DFT results

GGA-PBEsol run on MnNb3 (Cmmm) finished: lowest optical-branch frequency at the BZ center (negative for an imaginary mode) = 114.6 cm-1
r²SCAN run on Rb2ZnGeSe4 (I-42m), -1% biaxial strain in the (100) plane finished: lowest optical-branch frequency at the BZ center (negative for an imaginary mode) = 51.53 cm-1, average high-frequency dielectric constant = 4.927, n_avg (long-wavelength limit, mean over directions) = 2.220
GGA-PBEsol run on AuLuO2 (P63/mmc) finished: lowest optical-branch frequency at the BZ center (negative for an imaginary mode) = 22.10 cm-1
r²SCAN run on CuAuRb2Se2 (C2/m) finished: lowest optical-branch frequency at the BZ center (negative for an imaginary mode) = 25.76 cm-1
PET-MAD-S 1.6 (machine-learned potential) run on Na5H3F2 (C2/m) finished: lowest optical-branch frequency at the BZ center (negative for an imaginary mode) = 128.3 cm-1
PET-OMat-S (machine-learned potential) run on ZnCoMn2 (P4mm) finished: lowest optical-branch frequency at the BZ center (negative for an imaginary mode) = 141.3 cm-1
GGA-PBEsol run on ZnCd4SeTe4 (I-4m2), ε_biax = -1.5% in the (001) plane finished: lowest optical-branch frequency at the BZ center (negative for an imaginary mode) = 28.19 cm-1
GGA-PBEsol run on Sn4Au2Pd (R-3m), [0001] axis strained uniaxially by +2% finished: lowest optical-branch frequency at the BZ center (negative for an imaginary mode) = 27.87 cm-1
MACE-MPA-0 (machine-learned potential) run on Sn2Pd2Ba (C2/m), uniaxially strained by +2.4% along [100], zero transverse strain finished: lowest optical-branch frequency at the BZ center (negative for an imaginary mode) = 54.10 cm-1
PET-OMAD-S (machine-learned potential) run on BeCd2ZnTe4 (R3m), +3% biaxial strain in the (0001) plane, other dimensions held finished: lowest optical-branch frequency at the BZ center (negative for an imaginary mode) = 29.55 cm-1
PET-OMat-S+D3(BJ) (machine-learned potential) run on GaCu2ScO4 (P-3m1) finished: lowest optical-branch frequency at the BZ center (negative for an imaginary mode) = 43.11 cm-1, orientation-averaged phonon thermal conductivity at 300 K = 12.33 W m⁻¹ K⁻¹, lattice thermal conductivity perpendicular to the c axis at 300 K = 10.55 W m⁻¹ K⁻¹, phonon thermal conductivity along the c-axis at 300 K = 15.88 W m⁻¹ K⁻¹, average lattice thermal conductivity of the isotopically pure crystal at 300 K = 12.48 W m⁻¹ K⁻¹
r²SCAN run on TaNiF6 (Fm-3m) (remark: doubtful: the run may have ended in a false, metastable or unconverged electronic or spin state) finished: lowest optical-branch frequency at the BZ center (negative for an imaginary mode) = -1010 cm-1
r²SCAN run on SnCaSi2O7 (C2) finished: lowest optical-branch frequency at the BZ center (negative for an imaginary mode) = 85.65 cm-1, average high-frequency dielectric constant = 3.041, n_avg (long-wavelength limit, mean over directions) = 1.744
SevenNet-0 (machine-learned potential) run on HfGeSe4 (I41/a), [100] axis strained uniaxially by -1.2% finished: lowest optical-branch frequency at the BZ center (negative for an imaginary mode) = 56.33 cm-1
r²SCAN run on Al2CuKSe4 (I-4) finished: lowest optical-branch frequency at the BZ center (negative for an imaginary mode) = 42.75 cm-1
LDA run on Cd3ZnTe4 (P3m1) finished: lowest optical-branch frequency at the BZ center (negative for an imaginary mode) = 23.21 cm-1
GGA-PBEsol run on In3Se2S2 (C2/m), ε_biax = -3% in the (001) plane finished: lowest optical-branch frequency at the BZ center (negative for an imaginary mode) = 58.05 cm-1
r²SCAN run on GaIn5As6 (P31m) finished: lowest optical-branch frequency at the BZ center (negative for an imaginary mode) = 44.30 cm-1, orientation-averaged phonon thermal conductivity at 300 K = 16.19 W m⁻¹ K⁻¹, lattice thermal conductivity perpendicular to the c axis at 300 K = 15.94 W m⁻¹ K⁻¹, phonon thermal conductivity along the c-axis at 300 K = 16.67 W m⁻¹ K⁻¹, average lattice thermal conductivity of the isotopically pure crystal at 300 K = 16.22 W m⁻¹ K⁻¹
rVV10 run on GeC2O4 (C2/c) finished: lowest optical-branch frequency at the BZ center (negative for an imaginary mode) = 75.15 cm-1
GGA-PBEsol run on TiMoP (Pmmn) finished: lowest optical-branch frequency at the BZ center (negative for an imaginary mode) = 117.8 cm-1, electron-phonon coupling strength λ = 0.790, electron mean free path at 300 K = 2.651 nm
GGA-PBEsol run on Fe2CrCSn (P4/mmm), [001] axis strained uniaxially by -1.5% finished: lowest optical-branch frequency at the BZ center (negative for an imaginary mode) = 112.9 cm-1
r²SCAN run on AcBr2I (Cmcm), +2% uniaxial strain along [010] finished: lowest optical-branch frequency at the BZ center (negative for an imaginary mode) = 39.74 cm-1, average high-frequency dielectric constant = 4.218, n_avg (long-wavelength limit, mean over directions) = 2.054
GGA-PBEsol run on AlCuNi (Imma), cell parameters taken from TiCuAl finished: lowest optical-branch frequency at the BZ center (negative for an imaginary mode) = -97.32 cm-1
HSE run on Sn2Cu2Eu (C2/m), cell parameters taken from CaCu2Sn2 finished: lowest optical-branch frequency at the BZ center (negative for an imaginary mode) = 84.34 cm-1